First-principles data

According to LAK, LiAg (space group P4/mmm, no. 123) (remark: doubtful: the cell and its end members may not have kept one structure) has an energy of mixing from Li and Ag in the Fm-3m structure of -109.9 meV/atom.